{"formula": "ε-InSe", "sg": "P-6m2", "case": "+1.5% uniaxial strain along [11-20], other dimensions held", "xc": "rVV10", "lowest Γ-point phonon frequency excluding acoustic modes (imaginary reported as negative) [cm-1]": 17.70}